DFT results

1. O atom in an interstitial position near the boundary between monoclinic HfO₂(001) and amorphous SiO₂, 0.3 Å into the monoclinic HfO2 from interface 2, bonded to 2 Si at charge +2, bonded to 2 Si at charge -2: HSE06 (remark: one site in one model; the defect moves or rebonds away from this site) spin-only total magnetic moment of the supercell, charge state -1 1 μB, nearest-neighbor distance of the O atom, to Si, charge state -1 1.595 angstrom, intrinsic atomic orbital charge, O atom, q = -1 -0.91 e, largest local magnetic moment by Hirshfeld analysis, on O, charge state -1 0.73 μB
2. •As≡Ga3 dangling bond with an added H, near the interface of HfO₂ on GaAs(110), 1.1 Å deep in GaAs from interface 2, the bottom (110) face of GaAs in contact with HfO₂: HSE06 (remark: one site in one model) spin-only total magnetic moment of the supercell, charge state 0 0.00 μB
3. Si occupying one C site near the interface between (112̄0)-oriented 4H-SiC and its SiO₂ overlayer, 4-fold Si-coordinated site in 4H-SiC, 2.0 Å away from interface 1: HSE06 (remark: one site in one model) spin-only total magnetic moment of the supercell, charge state +1 1 μB, nearest-neighbor distance of the Si atom, to C, charge state +1 1.943 angstrom, intrinsic atomic orbital charge, Si atom, q = +1 0.26 e, largest local magnetic moment by Hirshfeld analysis, on Si, charge state +1 0.17 μB
4. regular Si atom (as a self-trapping site) near the interface of SiO2 on Si3N4, mixed N/O coordination (1 N, 3 O), 0.8 Å inside a-SiO₂ from interface 2: HSE06 (remark: one site in one model) spin-only total magnetic moment of the supercell, charge state -1 1 μB, largest local magnetic moment by Hirshfeld analysis, on Si, charge state -1 0.56 μB